First-principles data

crystal & symmetry & theory & maximum local magnetic moment [μB] & magnetization [T] & energy advantage of parallel spin alignment over the best alternative arrangement [meV per magnetic atom] \\
\hline
MoO(PO4) & P4/n & DFT (r2SCAN) & 0.40 & 0.00 & -1 \\